DFT results

Compound  Functional  Remark  Result
Si0.55La0.25Ti0.2O1.875 glass  r2SCAN+rVV10  a learned potential made the glass  mean Z*_La 4.03 e; mean Z*_O -1.97 e; mean Z*_Si 3.39 e; mean Z*_Ti 4.14 e
Hf0.67Sr0.33O1.67 glass  r2SCAN+rVV10  a learned potential made the glass  mean Z*_Hf 4.66 e; mean Z*_O -2.38 e; mean Z*_Sr 2.58 e
amorphous Sn62Ga20Hf10Si8 oxide  r2SCAN+rVV10  a learned potential made the glass  mean Z*_Ga 3.04 e; mean Z*_Hf 4.88 e; mean Z*_O -2.06 e; mean Z*_Si 3.41 e; mean Z*_Sn 4.09 e
amorphous Zn67Al33 oxide  r2SCAN+rVV10  a learned potential made the glass  mean Z*_Al 2.65 e; mean Z*_O -1.92 e; mean Z*_Zn 2.03 e
amorphous Zr53Al36Ta11 oxide  r2SCAN+rVV10  a learned potential made the glass  mean Z*_Al 3.02 e; mean Z*_O -2.34 e; mean Z*_Ta 5.70 e; mean Z*_Zr 5.03 e
As27Ge9Se35Si29 glass  r2SCAN+rVV10  a learned potential made the glass  mean Z*_As -0.52 e; mean Z*_Ge 1.72 e; mean Z*_Se -1.45 e; mean Z*_Si 1.72 e
Hf0.69Lu0.24Zr0.07O1.88 glass  r2SCAN+rVV10  a learned potential made the glass  mean Z*_Hf 4.89 e; mean Z*_Lu 3.76 e; mean Z*_O -2.46 e; mean Z*_Zr 5.06 e
Ta0.51Al0.31Zr0.18O2.1 glass  r2SCAN+rVV10  a learned potential made the glass  mean Z*_Al 3.17 e; mean Z*_O -2.30 e; mean Z*_Ta 5.68 e; mean Z*_Zr 5.08 e
C0.58Si0.42 glass (density 2.608 g/cm³)  r2SCAN+rVV10  a learned potential made the glass  mean Z*_C -1.93 e; mean Z*_Si 2.66 e
amorphous Si58Al33Sr9 oxynitride with 27% N  r2SCAN+rVV10  a learned potential made the glass  mean Z*_Al 2.71 e; mean Z*_N -2.14 e; mean Z*_O -1.82 e; mean Z*_Si 3.12 e; mean Z*_Sr 2.52 e
In0.48Ga0.32Sn0.2O1.6 glass  r2SCAN+rVV10  a learned potential made the glass  mean Z*_Ga 2.98 e; mean Z*_In 3.31 e; mean Z*_O -2.09 e; mean Z*_Sn 4.01 e
Ga0.39Sn0.39Zn0.22O1.585 glass  r2SCAN+rVV10  a learned potential made the glass  mean Z*_Ga 3.03 e; mean Z*_O -2.05 e; mean Z*_Sn 4.04 e; mean Z*_Zn 2.23 e
(Al2O3)0.625(P2O5)0.375 glass  r2SCAN+rVV10  a learned potential made the glass  mean Z*_Al 2.81 e; mean Z*_O -1.63 e; mean Z*_P 3.48 e
amorphous Hf84Nb16 oxide  r2SCAN+rVV10  a learned potential made the glass  mean Z*_Hf 5.13 e; mean Z*_Nb 5.90 e; mean Z*_O -2.52 e
Ga22Sn24Te54 glass  r2SCAN+rVV10  a learned potential made the glass  mean Z*_Ga 2.48 e; mean Z*_Sn 3.17 e; mean Z*_Te -2.43 e
C0.43Si0.36H0.21 glass (density 2.476 g/cm³)  r2SCAN+rVV10  a learned potential made the glass  mean Z*_C -2.07 e; mean Z*_H -0.13 e; mean Z*_Si 2.56 e
Ge43S40Te17 glass  r2SCAN+rVV10  a learned potential made the glass  mean Z*_Ge 2.28 e; mean Z*_S -1.92 e; mean Z*_Te -1.28 e
Hf0.62Si0.38OxNy glass (N/(N+O) = 0.37)  r2SCAN+rVV10  a learned potential made the glass  mean Z*_Hf 4.72 e; mean Z*_N -2.80 e; mean Z*_O -2.35 e; mean Z*_Si 3.44 e
Al0.58Si0.35Ba0.07O1.64 glass  r2SCAN+rVV10  a learned potential made the glass  mean Z*_Al 2.71 e; mean Z*_Ba 2.64 e; mean Z*_O -1.75 e; mean Z*_Si 3.14 e
amorphous La74Al20Zr6 oxide  r2SCAN+rVV10  a learned potential made the glass  mean Z*_Al 2.63 e; mean Z*_La 4.06 e; mean Z*_O -2.49 e; mean Z*_Zr 4.80 e
Nb0.54Ta0.37Hf0.09O2.455 glass  r2SCAN+rVV10  a learned potential made the glass  mean Z*_Hf 5.52 e; mean Z*_Nb 6.10 e; mean Z*_O -2.52 e; mean Z*_Ta 6.42 e
Si0.6Sr0.24Ca0.16O1.6 glass  r2SCAN+rVV10  a learned potential made the glass  mean Z*_Ca 2.34 e; mean Z*_O -1.75 e; mean Z*_Si 3.07 e; mean Z*_Sr 2.43 e
Al0.79Ti0.21O1.605 glass  r2SCAN+rVV10  a learned potential made the glass  mean Z*_Al 2.94 e; mean Z*_O -2.00 e; mean Z*_Ti 4.23 e
Ge7S50Sb33Se10 glass  r2SCAN+rVV10  a learned potential made the glass  mean Z*_Ge 2.76 e; mean Z*_S -2.03 e; mean Z*_Sb 3.02 e; mean Z*_Se -1.77 e
amorphous Si38Al27Ca19B16 oxynitride with 38% N  r2SCAN+rVV10  a learned potential made the glass  mean Z*_Al 2.68 e; mean Z*_B 1.90 e; mean Z*_Ca 2.38 e; mean Z*_N -2.17 e; mean Z*_O -1.87 e; mean Z*_Si 3.12 e
Al0.71Si0.15Ca0.14O1.505 glass  r2SCAN+rVV10  a learned potential made the glass  mean Z*_Al 2.70 e; mean Z*_Ca 2.37 e; mean Z*_O -1.80 e; mean Z*_Si 3.09 e
Sb0.5S0.5 glass  r2SCAN+rVV10  a learned potential made the glass  mean Z*_S -2.25 e; mean Z*_Sb 2.25 e
Ta0.74Ge0.17Ti0.09O2.37 glass  r2SCAN+rVV10  a learned potential made the glass  mean Z*_Ge 4.07 e; mean Z*_O -2.42 e; mean Z*_Ta 6.23 e; mean Z*_Ti 4.82 e
amorphous Hf58Sr31Ta11 oxide  r2SCAN+rVV10  a learned potential made the glass  mean Z*_Hf 4.74 e; mean Z*_O -2.37 e; mean Z*_Sr 2.60 e; mean Z*_Ta 5.40 e
Ge32S48Te20 glass  r2SCAN+rVV10  a learned potential made the glass  mean Z*_Ge 2.54 e; mean Z*_S -1.58 e; mean Z*_Te -0.29 e
amorphous Si63B21K16 oxide  r2SCAN+rVV10  a learned potential made the glass  mean Z*_B 2.21 e; mean Z*_K 1.18 e; mean Z*_O -1.60 e; mean Z*_Si 3.17 e
Hf0.58Ti0.21Si0.11Y0.1O1.95 glass  r2SCAN+rVV10  a learned potential made the glass  mean Z*_Hf 4.99 e; mean Z*_O -2.39 e; mean Z*_Si 3.64 e; mean Z*_Ti 4.61 e; mean Z*_Y 4.00 e